{"compound": "ScRh3B4", "space_group": "P6_3/m", "system": "Y atom occupying a Sc lattice site, substitution level 1/4", "method": "MACE-MPA-0 (machine-learned potential)", "substitutional energy [eV]": 0.7}
{"compound": "HfZrVN3", "space_group": "Imm2", "method": "HSE06", "computed band-gap energy [eV]": 0.0}
{"compound": "ZrIrP", "space_group": "Pnma", "method": "HSE06", "DOS within ~0.4 eV of E_F [states/eV per atom]": 0.149}
{"compound": "Sr3Ag8In3", "space_group": "C2/m", "method": "r2SCAN+SOC", "DOS within ~0.4 eV of E_F [states/eV per atom]": 0.432}
{"compound": "HfTi2Se6", "space_group": "P-31m", "method": "GAM", "remark": "doubtful: it includes the strain energy of another functional's geometry", "formation enthalpy [eV/atom]": -0.7}
{"compound": "Ag5Al", "space_group": "P-3m1", "method": "SCAN+rVV10", "DOS within ~0.2 eV of E_F [states/eV per atom]": 0.260}
{"compound": "Ta2Se3Te", "space_group": "P-6m2", "system": "As atom occupying a Se lattice site (site 3 of 3), substitution level 1/18", "method": "SOGGA", "DOS within ~0.4 eV of E_F [states/eV per atom]": 0.750}
{"compound": "Cu2InGaSe4", "space_group": "I-4", "method": "PBEsol", "K_0 [GPa]": 25}
{"compound": "In2Ga6N7As", "space_group": "P3m1", "system": "neutral In vacancy (site 1 of 2), 48-atom cell", "method": "PBEsol", "remark": "doubtful: the moment doesn't fit the electron count, so bands are partly filled on this k-mesh", "total spin magnetic moment of the cell [Bohr magnetons]": 1.583, "highest spin magnetic moment among all atomic sites [Bohr magnetons]": 0.340}
{"compound": "LaNi2Ga", "space_group": "R-3m", "system": "Co atom occupying a Ni lattice site, substitution level 1/16", "method": "HSE06", "DOS within ~0.4 eV of E_F [states/eV per atom]": 0.510}
{"compound": "VZn3Ga3", "space_group": "R-3m", "system": "neutral Zn-on-V antisite, 28-atom cell", "method": "PBEsol", "DOS within ~0.4 eV of E_F [states/eV per atom]": 0.319}
{"compound": "rhombohedral BiFeO3", "space_group": "R3c", "system": "Li substituting for Bi, 1 in 8", "method": "PBEsol", "substitutional energy [eV]": -0.7}
{"compound": "RbLi2F3", "space_group": "I4/mmm", "system": "(100) surface, 5.8 Å film", "method": "HSE06", "average nearest-neighbor distance [Å]": 2.022, "film thickness (nucleus to nucleus) [Å]": 4.002, "smallest interatomic separation [Å]": 1.796}
{"compound": "CaSc4Ga5(110)", "space_group": "P4/mmm", "system": "7.1 Å slab", "method": "r2SCAN-L", "work function Φ [eV]": 3.8}
{"compound": "Ba3ZrFe2O9", "space_group": "P-3m1", "method": "PBEsol+DMFT", "maximum long-time d-shell magnetic moment in the paramagnetic phase [Bohr magnetons]": 3.871, "largest instantaneous d-shell magnetic moment [Bohr magnetons]": 4.019}
{"compound": "BaCa2LaAg4", "space_group": "R-3m", "system": "neutral La-on-Ca antisite, 32-atom cell", "method": "HSE06", "DOS within ~0.4 eV of E_F [states/eV per atom]": 0.611}
{"compound": "Ru3PtGeSi3", "space_group": "P4mm", "method": "r2SCAN", "mean atomic volume [Å^3/atom]": 13}
{"compound": "InNiO3(001)", "space_group": "Pnma", "system": "10.2 Å slab", "method": "r2SCAN", "surface energy per unit area [J/m2]": 1.5}
{"compound": "ZrWGe", "space_group": "Pnma", "system": "(100) surface, 14.0 Å film", "method": "HSE06", "work function Φ [eV]": 3.0}
{"compound": "full-Heusler MnCo2Al", "method": "BEEF-vdW", "DOS within ~0.2 eV of E_F [states/eV per atom]": 0.511, "avg. Fermi velocity v_F [10⁵ m/s]": 1.559, "spin polarization ratio near the Fermi energy [%]": 79.18, "highest spin magnetic moment among all atomic sites [Bohr magnetons]": 2.643}
{"compound": "ScV2", "space_group": "I4/mmm", "system": "(100) surface, 7.9 Å film", "method": "MS1", "remark": "doubtful: it includes the strain energy of another functional's geometry", "surface energy per unit area [J/m2]": 2.1}
{"compound": "LiY3", "space_group": "P63/mmc", "method": "HSE03", "DOS within ~0.4 eV of E_F [states/eV per atom]": 1.444}
{"compound": "V3Cr3Ge2(10-10)", "space_group": "R32", "system": "3.8 Å slab", "method": "HSEsol", "remark": "doubtful: it includes the strain energy of another functional's geometry", "surface energy per unit area [J/m2]": 2.8}
{"compound": "Ti2GeN", "space_group": "R-3m", "system": "neutral Ge vacancy, 28-atom cell", "method": "GAM", "DOS within ~0.4 eV of E_F [states/eV per atom]": 0.684}
{"compound": "Be2SnGeP4", "space_group": "I-4", "method": "r2SCAN", "unit-cell parameter a [Å]": 5.296, "unit-cell edge length c [Å]": 10.64, "calculated density [g/cc]": 3.707, "average nearest-neighbor distance [Å]": 2.240, "smallest interatomic separation [Å]": 2.176}
{"compound": "Hf3Ru4Al", "space_group": "R-3m", "system": "neutral Al-on-Hf antisite defect (14-fold site), supercell of 32 atoms", "method": "HSE06", "DOS within ~0.4 eV of E_F [states/eV per atom]": 0.341}
{"compound": "Nb8Mn3Fe5", "space_group": "Pm-3m", "method": "HISS", "DOS within ~0.4 eV of E_F [states/eV per atom]": 0.430, "spin polarization ratio near the Fermi energy [%]": 10.45, "highest spin magnetic moment among all atomic sites [Bohr magnetons]": 3.444}
{"compound": "Cs2BaSn2S4(010)", "space_group": "C2/m", "system": "4.1 Å slab", "method": "HSE06", "valence band maximum below the vacuum level [eV]": 4.3}
{"compound": "MnRh5Se8", "space_group": "I-4m2", "method": "SCAN+rVV10", "remark": "doubtful", "DOS within ~0.4 eV of E_F [states/eV per atom]": 0.364, "spin polarization ratio near the Fermi energy [%]": 13.65, "highest spin magnetic moment among all atomic sites [Bohr magnetons]": 3.834}
{"compound": "MgYCuP2", "space_group": "P3m1", "system": "(11-20) surface, 16.0 Å film", "method": "rMS-RPBEl", "E_vac − E_CBM [eV]": 3.0}
{"compound": "Sr2PtPd3", "space_group": "R-3m", "system": "Zn substituting for Pt, 1 in 4", "method": "BEEF-vdW", "remark": "doubtful: it includes the strain energy of another functional's geometry", "substitutional energy [eV]": 0.4}
{"compound": "Ta3V8Au", "space_group": "P3m1", "method": "HSE12", "K_0 [GPa]": 214}